First-principles data

According to WC, In3GaScAlN6 in Cm has a harmonic average of the effective mass of holes over crystal directions of 0.393 m_e.

According to GFN1-xTB (tight binding), cubic Ag4Br3Cl in No. 215 has a harmonic average of the effective mass of holes over crystal directions of 1.270 m_e, a G_VRH of 5.26 GPa, an E_Hill of 15.07 GPa, a highest zone-center phonon frequency of the computed cell of 194.9 cm⁻¹, an enthalpy of mixing ΔH_mix from the F-43m end members AgBr and AgCl of -7.057 meV atom⁻¹ and a VRH Poisson's ratio of 0.433.